formula & space group & theory & result \\
\hline
CoFeTiSc & F-43m & r²SCAN & mean net atomic charge of Sc from Bader analysis 1.41 e; mean net atomic charge of Ti from Bader analysis 1.21 e; mean net atomic charge of Fe from Bader analysis -1.27 e; mean net atomic charge of Co from Bader analysis -1.35 e \\
Cs3RuBr7 & P4/mbm & r²SCAN+rVV10 & mean net atomic charge of Cs from Bader analysis 0.86 e; mean net atomic charge of Ru from Bader analysis 1.12 e; mean net atomic charge of Br from Bader analysis -0.53 e \\
Ga$_4$NiSr & Cmcm & r²SCAN & mean net atomic charge of Sr from Bader analysis 1.28 e; mean net atomic charge of Ni from Bader analysis -0.68 e; mean net atomic charge of Ga from Bader analysis -0.15 e \\
AgYCaTe$_3$ & P2$_1$/m & r²SCAN+rVV10 & mean net atomic charge of Ag from Bader analysis -0.02 e; mean net atomic charge of Ca from Bader analysis 1.49 e; mean net atomic charge of Y from Bader analysis 1.85 e; mean net atomic charge of Te from Bader analysis -1.11 e \\
ZnP$_4$O$_{11}$ (zinc ultraphosphate) & P-1 & r²SCAN & mean net atomic charge of Zn from Bader analysis 1.52 e; mean net atomic charge of P from Bader analysis 3.88 e; mean net atomic charge of O from Bader analysis -1.55 e \\
C2H6AuO2PS2 & P-1 & r²SCAN+rVV10 & mean net atomic charge of Au from Bader analysis 0.14 e; mean net atomic charge of H from Bader analysis 0.07 e; mean net atomic charge of C from Bader analysis 0.39 e; mean net atomic charge of P from Bader analysis 2.70 e; mean net atomic charge of O from Bader analysis -1.36 e; mean net atomic charge of S from Bader analysis -0.65 e \\
Y3NbO7 & C2221 & r²SCAN & mean net atomic charge of Y from Bader analysis 2.25 e; mean net atomic charge of Nb from Bader analysis 2.90 e; mean net atomic charge of O from Bader analysis -1.38 e \\
Ba$_2$InO$_7$H$_7$ & C2/c & r²SCAN & mean net atomic charge of Ba from Bader analysis 1.66 e; mean net atomic charge of In from Bader analysis 1.97 e; mean net atomic charge of O from Bader analysis -1.31 e; mean net atomic charge of H from Bader analysis 0.56 e \\